Calculated properties

Crystal  System  Theory  Remark  Result
amorphous InGaZnO4 with a low mass density of 5.53 g cm⁻³  Zn atom (neighbours O at 1.90, 2.00, 2.02 and 2.11 Å; H at 1.78 Å; nearest metal Ga at 2.83 Å; 1.78 Å from the defect) at interstitial H (charge 0; as H on metal; nearest metals Zn at 1.8 Å, Zn at 1.8 Å, Zn at 2.5 Å, Zn at 2.6 Å and Ga at 2.8 Å)  LAK on r²SCAN geometries  a learned potential made the glass; the structure isn't a minimum in HSE06; the isotropic part lacks core polarization; this form is never the stable one in HSE06  isotropic ⁶⁷Zn hyperfine coupling -53.6 MHz; principal ⁶⁷Zn hyperfine value (smallest in size) -35.0 MHz; principal ⁶⁷Zn hyperfine value (middle in size) -55.7 MHz; principal ⁶⁷Zn hyperfine value (largest in size) -70.1 MHz
V–Fe pair (neutral atoms, isolated)  lowest-energy state found, with respect to the isolated atoms  scalar-relativistic MP2  not checked against measurements  interaction energy (0.25 Å apart) 6739.6 eV; interaction energy (0.3 Å apart) 4308.7 eV; interaction energy (0.35 Å apart) 2897.1 eV; interaction energy (0.4 Å apart) 2043.3 eV; interaction energy (0.45 Å apart) 1488.7 eV; interaction energy (0.5 Å apart) 1060.6 eV
hydrogen ingress at the (111) face of rhodium  from the most stable absorbed state of H at depth ≤ 2.15 Å to that at depth 2.15–4.3 Å, at 1.8 atoms/nm², tunneling ignored  RPBE + harmonic transition-state theory on rescaled rev-vdW-DF2 geometries and vibrations  -  log10 of the rate constant in s⁻¹ (200 °C) 6.5; log10 of the rate constant in s⁻¹ (300 °C) 7.6; log10 of the rate constant in s⁻¹ (400 °C) 8.4
α-cristobalite SiO2(101) with 4.9 single silanols per nm²  etch step (*CH2)(*O)2SiF + HF(g) + H2O(g) → (*CH2)(*O)SiF2 + *OH + H2O(g) (HF breaking the Si-O back bond, with H2O as the proton's relay; CH2 in place of one of the site's O neighbours), 1.63 nm² cell  rev-vdW-DF2//r²SCAN+rVV10  r2SCAN+rVV10 missed its lab check on barriers; a better way to the gas may need less  overall barrier (largest rise from any state to a later one, desorption included) 1.47 eV
clean NiSi(010) surface (indexed in Pnma with b as the shortest axis)  surface Ni atom (bonded to 3 Si, and to O of the adsorbate; level with the adsorbate-free surface's top heavy atom; one of 2 alike) beside reacted O3 (split into O (on Si) and 2 × O (on Ni and Si)), surface coverage 0.89 nm⁻²  RPBE ΔSCF on r²SCAN+rVV10 geometries  its lab check passed, but had no case like this; the thin slab distorts; the surface is metastable, as it has a lower form; its calibration, in a metal, may not carry over; other products may be lower  core-level Ni 2p3/2 binding energy (from the Fermi level, calibrated to one measured line) 852.52 eV
OH/H-terminated Si(100)-(2×1) (one of each per dimer, all OH on the same side of the dimer row)  surface Si atom (bonded to 3 Si, and to Cl of the adsorbate; 1.6 Å below the adsorbate-free surface's top heavy atom) beside reacted BCl3 (split into BCl2HO (with OH from the slab, with no bond to the surface) and Cl (on Si)), surface coverage 0.85 nm⁻²  PBEsol ΔSCF on r²SCAN+rVV10 geometries  its lab check passed, but had no case like this; other products may be lower  core-level Si 2p3/2 binding energy (from the vacuum level of the adsorbate-free surface, calibrated to one measured line) 104.68 eV; core-level Si 2p3/2 binding-energy shift (relative to the substrate's own line) 0.97 eV
C segregated to the (21-31) twin boundary of hcp Ru  1 solute atom per 0.93 nm²  RPBE  only its sign in r2SCAN was checked against measurements  Rice-Wang change in the work of separation per solute atom (negative if embrittling) (solute at its most stable site on either fracture surface) -0.64 eV
loss of one H atom from adsorbed CH2CH to the surface, forming C2H2* and H*, on Si-terminated WSi2(112) in the tetragonal phase  -  harmonic transition-state theory on rev-vdW-DF2  this method missed its lab check on barriers  log10 of the forward rate constant in s⁻¹ (200 °C) -1.2; log10 of the forward rate constant in s⁻¹ (300 °C) 1.3; log10 of the forward rate constant in s⁻¹ (400 °C) 3.0; log10 of the backward rate constant in s⁻¹ (300 °C, per site at unit coverages) 0.5
adsorbate-free Co(0001) surface  ordered monolayer of the carboxylic acid C7H6O2 (R-COOH → RCOO* + ½ H2, R = phenyl), areal density 4.76 nm⁻², 2-molecule supercell  optB88-vdW on rev-vdW-DF2 geometries  not checked against measurements; noisy by about 0.05 eV  work function of the uncoated surface 5.23 eV
one Li atom on free-standing pristine hexagonal bilayer SiO2  -  RPBE on r²SCAN+rVV10 geometries  the same calculation in r2SCAN+rVV10 missed its lab check  binding energy (at its deepest site, against the free atom, positive if bound) 0.00 eV; energy relative to the free atom (at the transition state for passing through) 0.60 eV
amorphous mixed oxide of indium, gallium and zinc in the atomic proportions 2:2:1  In atom (with a share of the trapped electrons; neighbours O at 2.11, 2.14 and 2.15 Å; nearest metal Zn at 2.52 Å; 3.75 Å from the defect) at interstitial H (charge -1; as a hydroxyl; nearest metals Ga at 2.7 Å, Zn at 2.7 Å, In at 2.9 Å, In at 2.9 Å and In at 3.1 Å)  r²SCAN  a learned potential made the glass; metals trap two of the electrons, and in HSE06 such forms are almost never as stable as charge +1  gain of s electrons in the atom's sphere (relative to the same atom without the defect) 0.20
BHOH* fragmentation step giving BH* + OH* on an Mo(111) slab  -  harmonic transition-state theory on RPBE//rev-vdW-DF2  -  log10 of the forward rate constant in s⁻¹ (200 °C) 7.8; log10 of the forward rate constant in s⁻¹ (300 °C) 8.8; log10 of the forward rate constant in s⁻¹ (400 °C) 9.5; log10 of the backward rate constant in s⁻¹ (300 °C, per site at unit coverages) 5.8
reaction Ir(EtCp)(CO)2* → Ir(CO)2* + (EtCp)* on Ir(111)  -  harmonic transition-state theory on r²SCAN+rVV10//rev-vdW-DF2  the same calculation in rev-vdW-DF2 missed its lab check on barriers  log10 of the forward rate constant in s⁻¹ (200 °C) 9.0; log10 of the forward rate constant in s⁻¹ (300 °C) 9.7; log10 of the forward rate constant in s⁻¹ (400 °C) 10.2; log10 of the backward rate constant in s⁻¹ (300 °C, per site at unit coverages) 6.9; log10 of the reaction probability per collision from the gas (300 °C) 0.0
a free-standing (011) film of 8 cation layers cut from monoclinic (P21/c) Hf0.5Zr0.5O2  Hf and Zr in alternate planes, with 1 × (O replaced by NH) on each face per 38 Å² cell  r²SCAN+rVV10  not checked against measurements; sensitive to the arrangement of H  mean bond length in cation layer 7 (counted from the face with the higher vacuum level) 2.130 Å; mean bond length in cation layer 8 (counted from the face with the higher vacuum level) 2.084 Å
amorphous mixed oxide of indium, gallium and zinc in the atomic proportions 2:1:2  O atom (bonded to 3 In and 1 Zn; 3.44 Å from the defect) at interstitial H (charge +1; as a hydroxyl; nearest metals In at 2.5 Å, In at 2.7 Å, In at 2.8 Å, Zn at 2.8 Å and In at 2.9 Å)  r²SCAN  such values missed their lab check; a learned potential made the glass; includes a lasting rearrangement of the glass  quadrupole coupling C_Q of ¹⁷O 1.61 MHz; field-gradient asymmetry η 0.36
transition state of the gas-phase silylation Ni(CH2CHCH2)Cp + SiH2Cl2 → Ni(SiHCl2)Cp + CH3CHCH2  reaction path with spin multiplicity 1  ωB97X-D3(BJ)  -  magnitude of the imaginary frequency 747 cm-1; Ni-H distance (additional bond between the two reactants) 1.42 Å; Ni-H Mayer bond order (additional bond between the two reactants) 0.60; C-Si distance (additional bond between the two reactants) 2.96 Å; C-Si Mayer bond order (additional bond between the two reactants) 0.14; total Hirshfeld charge on the first reactant's atoms 0.09 e
bare β-Ga2O3(010)  C atom (in C5H7O2; bonded to O and 2 C; one of 2 alike) of reacted acetylacetone (enol) (split into C5H7O2 (on Ga) and H (on O)), coverage 0.73 per nm²  HSE06 ΔSCF on r²SCAN+rVV10 geometries  not checked against measurements; the surface is metastable, as it has a lower form; other products may be lower; less sure, as electrons probably drifted into a level that the hole pulls down  core-level C 1s binding-energy shift (relative to C bonded to O and 2 C in gaseous Hacac, 1.31, 1.38 and 1.49 Å from its heavy neighbours) 0.57 eV
gas-phase reaction of Pt(CH3)2(CO)2 with HCl giving the oxidative-addition product PtH(CH3)2Cl(CO)2  -  r²SCAN-D4//ωB97X-D3(BJ)  the same calculation in ωB97M-V missed its lab check on transition metals' reaction enthalpies; the path may end in a higher isomer of the product  reaction enthalpy at 298 K 15.8 kJ/mol
one Co atom on free-standing pristine monolayer InSe  where it lands, in a periodic sheet of 64 atoms  HSE06+rVV10 on r²SCAN+rVV10 geometries  -  highest filled level relative to the vacuum (on the atom's side) -5.29 eV; lowest empty level relative to the vacuum (on the atom's side) -4.15 eV
β-Si3N4(0001) with 6.0 NH2 and 6.0 NH per nm²  band of the bend of NH bonded to two Si (mixed with the wag of NH2 bonded to Si; the lower in wavenumber of 2 such; one mode per cell) at the reacting site after the step N-H* + MoCl5 → N-MoCl4* + HCl, 1.5 nm² cell  rev-vdW-DF2  such values missed their lab check in r2SCAN+rVV10; the product may have lower forms; less sure, as it couples to atoms that were held  harmonic wavenumber 701 cm-1
complex between the products IrF5I and HF of the gas-phase IrF6 + HI protolysis  quartet spin state  r²SCAN-D4//ωB97X-D3(BJ)  not checked against measurements; strong spin-orbit coupling is left out  enthalpy at 298 K relative to the separated reactants -77.1 kJ/mol
w-Al0.67Sc0.33N:La with La at 12.5% of cation sites  cell relaxed to zero stress, single Al26Sc16La6N48 SQS, all units switched together via the layered hexagonal phase  LDA  the same calculation in r2SCAN+rVV10 missed its lab check; real films switch at far lower fields  intrinsic coercive field from the path's steepest slope (forward) 15.8 MV/cm; intrinsic coercive field from the path's steepest slope (backward) 17.1 MV/cm
the reaction Al(CH3)3* → Al(CH3)2* + CH3* on Al/Co-terminated CoAl(110) precovered with 14.3 Al per nm²  0.91 nm² cell  harmonic transition-state theory on rev-vdW-DF2  this method missed its lab check on clean surfaces' barriers; no saddle, as the path falls straight to the products; may be too fast, as any rise to the separated fragments isn't counted; DFT didn't follow the whole path  log10 of the reaction probability per collision from the gas (300 °C) 0.0
hydroxyl-terminated MgO(111) with 13.1 bridging OH groups per square nanometer  surface O atom (bonded to H and 3 Mg, and to Al of the adsorbate; donating an H bond to O; 0.3 Å above the adsorbate-free surface's top heavy atom) beside intact adsorbed AlMe3, surface coverage 1.09 nm⁻²  PBEsol ΔSCF on r²SCAN+rVV10 geometries  its lab check passed, but had no case like this  core-level O 1s binding energy (from the vacuum level of the adsorbate-free surface, calibrated to one measured line) 534.73 eV; core-level O 1s binding-energy shift (relative to the substrate's own line) 2.37 eV